{"compound": "thermal ALD of RuAl on Al-terminated RuAl(100) from Ru(C6H6)(chd), then Al(CH3)3", "system": "doses: 10 Pa for 2 s then 100 Pa for 10 s, with 5 s purges, chd: 1,3-cyclohexadiene", "method": "a mean-field microkinetic model on r2SCAN+rVV10//rev-vdW-DF2 (worse than guessing on published processes)", "remark": "this model missed its lab check; growth from the precursor alone may be false; the model has no sink for the precursor's carbon, so any that stays limits growth; the cycles deposit an excess of the co-reactant's metal, with solid C favoured; the co-reactant alone keeps depositing its own metal", "net Al GPC at 400 °C [atoms/nm²]": 68, "net Ru GPC at 400 °C [atoms/nm²]": 0.00}